Calculated properties

- VCrC in P3m1, #156: r²SCAN ρλ along the worst axis 13.1 ×10⁻¹⁶ Ω m²
- Na₂LiVCl₆ in R3, #146: r²SCAN+U calculated E_g (direct) 1.66 eV
- CaScSn₆ in P4/mmm, #123: r²SCAN ⟨V_Bader⟩(Ca) 14.3 Å3, ⟨V_Bader⟩(Sc) 13.5 Å3, ⟨V_Bader⟩(Sn) 29.2 Å3
- CsMgPdF₅ in Imma, #74: r²SCAN E_hull 7 meV atom⁻¹, cohesive energy E_c 4.13 eV per atom, density 4.62 g/cm^3
- Au₄Zn₂Ga in Cmcm, #63: r²SCAN hyperbolic bandwidth 0.00 eV, average imaginary part of the interband relative permittivity (800–2500 nm) 32
- HfZr3Zn2 in P4/mmm: r²SCAN ⟨V_Bader⟩(Hf) 22.4 Å3, ⟨V_Bader⟩(Zr) 18.8 Å3, ⟨V_Bader⟩(Zn) 20.5 Å3
- Cs₃Pb₂I₄Cl₃ in Imm2, #44: r²SCAN+rVV10 ⟨V_Bader⟩(Cs) 42.1 Å3, ⟨V_Bader⟩(Pb) 24.4 Å3, ⟨V_Bader⟩(I) 57.3 Å3, ⟨V_Bader⟩(Cl) 35.4 Å3
- Hf₅Ru₄Ir in P4/mmm, #123, 193Ir Mössbauer spectrum: r²SCAN isomeric shift of iridium referred to Ir metal 1.39 mm/s
- ThOs2Si2 in I4/mmm: r²SCAN density of electronic states at ε_F 0.49 per eV per atom
- Mg₂Pd₃O₈ in C2/m, #12: r²SCAN shifted to the HSE06 gap static refractive index n(0) 2.53, electronic dielectric constant 6.38, refractive index at a wavelength of 589 nm 2.72, long-wavelength birefringence 0.221, refractive-index anisotropy at 589 nm 0.264, Abbe's number 8.8
- NbTeSe₂ in P2/m, #10: r²SCAN+rVV10 hyperbolic bandwidth 0.32 eV, average imaginary part of the interband relative permittivity (800–2500 nm) 24
- C7H8ClNOZn in P212121: HSE calculated E_g 4.55 eV